We ran r2SCAN meta-GGA on the (100) YFeGe surface in I4/mmm (8.0 Å film) and found that its computed VBM–CBM gap is 0.00 eV.
When Ge2MnSe4 in R-3m is calculated with rVV10 (remark: doubtful: two programs disagree under rVV10), the spin polarization near E_F is -3.15 %.
When N substituting for C (N_C) in Mn3GeC in I4/mcm (1 in 8) is calculated with GGA-PBEsol (remark: doubtful), the density of electronic states g(E) within roughly 0.4 eV on either side of the Fermi level is 0.657 states/eV per atom, the spin polarization near E_F is -3.38 %, the net magnetic moment of the simulation cell (spin only) is 7.049 μ_B and the largest on-site spin moment is 1.857 μ_B.
When V5GaAl2 in I4/mmm is calculated with PET-OMat-S (machine-learned potential), the mean atomic volume is 14.0 Å³ per atom.
We ran r2SCAN meta-GGA on SnGeSb4Te8 in C2/m and found that its computed VBM–CBM gap is 0.34 eV.
We ran HSE06 hybrid DFT on the (010) Fe11Si surface in Cmmm (11.8 Å film) (remark: doubtful) and found that its work function is 4.70 eV.
When a neutral Mo-on-Mn antisite in MoMnGaN in P-3m1 (32-atom cell, from the pure elements) is calculated with DFT-LDA (remark: doubtful: it includes the strain energy of another functional's geometry), the energy of formation is 0.47 eV.
We ran r2SCAN+rVV10 on Fe substituting for Cu (Fe_Cu) in auricupride (AuCu3) (1 in 24) and found that its density of electronic states g(E) within roughly 0.4 eV on either side of the Fermi level is 0.318 states/eV per atom, its spin polarization near E_F is -10.97 %, its net magnetic moment of the simulation cell (spin only) is 3.038 μ_B and its largest on-site spin moment is 3.140 μ_B.
When the (100) surface of La8AuZn2 in C2/m (9.0 Å film) is calculated with r2SCAN meta-GGA, the surface energy per unit area is 0.92 J m-2.
When Pt3BSi8P6 in P1 (close pair) is calculated with HSE06 hybrid DFT (remark: doubtful: it includes the strain energy of another functional's geometry), the pair interaction energy (negative = attractive) is -0.003 eV.
When Ag substituting for Cu in CuWO3F2 in P21/m (1 in 4) is calculated with HSE06 hybrid DFT, the computed energy gap between occupied and unoccupied states is 2.539 eV, the net magnetic moment of the simulation cell (spin only) is 3.997 μ_B and the largest on-site spin moment is 0.815 μ_B.
When GaAl3P2Sb2 in Cm is calculated with GGA-PBEsol, the effective mass of electrons is 0.21 m_0.
When 1T-NbS2 in P-3m1 is calculated with optB88-vdW, the density of electronic states g(E) within roughly 0.4 eV on either side of the Fermi level is 0.538 states/eV per atom.
We ran GGA-PBEsol on the (100) BaDy2NiO5 surface in Immm (5.6 Å film) (remark: doubtful) and found that its magnetic moment per atom is 1.26 Bohr magnetons per atom.
When the (100) surface of Sc2Zn2Al in P4/mbm (10.1 Å film) is calculated with AM05, the work function is 2.62 eV.
We ran HSE12s on Ge substituting for Ga (Ge_Ga) (4-fold site) in CaCoGa4 in Cmcm (12.5% Ge) and found that its density of electronic states g(E) within roughly 0.4 eV on either side of the Fermi level is 0.334 states/eV per atom.
When Mn2ReCdGe2 in Cccm is calculated with r2SCAN+rVV10, the magnetic moment per atom is 1.19 Bohr magnetons per atom.
When the (001) CaPdIn2 surface in Cmcm (11.6 Å film) is calculated with HSE06 hybrid DFT (remark: doubtful: it includes the strain energy of another functional's geometry), the surface energy per unit area is 1.11 J m-2.
We ran r2SCAN meta-GGA on Cl substituting for Br (Cl_Br) (next to 2 K, 3 Rb and 1 Tl) in Rb2KTlBr4 in P2/m (1 in 16) and found that its lattice parameter a is 8.277 Å, its lattice parameter b is 4.786 Å, its c-axis lattice parameter is 8.303 Å, its ⟨d_NN⟩ (dopant site, 6-fold coordination) is 3.316 Å and its ΔV/V (per-atom volumes) is -0.763 %.
When the (001) LaPd4Ge2 surface in P4_2/mnm (5.9 Å film) is calculated with r2SCAN meta-GGA, the work function is 3.69 eV.
We ran mBEEF on the (100) surface of LaZrNbN3 in P21/m (11.2 Å film) and found that its density of electronic states g(E) within roughly 0.2 eV on either side of the Fermi level is 0.384 states/eV per atom.
We ran MS0 on Bi substituting for Ti (Bi_Ti) in Ti3AuH3 in Pm-3n (1 in 12) (remark: doubtful: it includes the strain energy of another functional's geometry) and found that its substitution energy is 3.23 eV.
We ran HSE06 hybrid DFT on Ta5V4Mo in Cm and found that its density of electronic states g(E) within roughly 0.4 eV on either side of the Fermi level is 0.982 states/eV per atom and its energy relative to the composition-weighted average of V9Mo and Ta9Mo in their C2/m forms is 12.30 meV atom⁻¹.
We ran rMS-RPBEl on Lu substituting for Ti (Lu_Ti) in 1T-TiSe2 (5.56% Lu) and found that its density of electronic states g(E) within roughly 0.4 eV on either side of the Fermi level is 0.242 states/eV per atom.
We ran PET-OMat-S (machine-learned potential) on IrCoGa2 in P4/mmm and found that its ΔH_f is -0.33 eV per atom.
We ran HSE06 hybrid DFT on the (110) surface of TaNi2Ga in Fm-3m (10.4 Å film) and found that its work function is 4.52 eV.
When Hf2CoAl8 in Cmmm is calculated with r2SCAN+rVV10, the density of electronic states g(E) within roughly 0.4 eV on either side of the Fermi level is 0.341 states/eV per atom.
We ran r2SCAN meta-GGA on a neutral missing Mg atom (V_Mg) (site 1 of 3) in Mg3Cd2Zn3O8 in P3m1 (48-atom cell) and found that its mean radial shift ⟨Δr⟩ of the defect's first neighbours (negative if inward) is 0.334 Å and its maximum change in position of a host atom is 0.355 Å.
We ran GGA-PBEsol on ScZr2P in Cmcm (remark: without LO-TO splitting) and found that its maximum zone-center phonon frequency (no LO-TO splitting) is 328 1/cm.
We ran HSE06 hybrid DFT on S substituting for N (S_N) (next to 3 Hf and 3 Zr) in Hf3Zr4TiN8 in R-3m (1 in 16) (remark: doubtful: it includes the strain energy of another functional's geometry) and found that its substitution energy is 2.97 eV.
We ran r2SCAN meta-GGA on La5TlS4 in I4/m and found that its density of electronic states g(E) within roughly 0.4 eV on either side of the Fermi level is 0.452 states/eV per atom.
When a 2D slab of Hf2ZrS4Se2 in Cm (1 layer) is calculated with rVV10 (remark: doubtful), the effective mass of electrons is 0.42 m_0.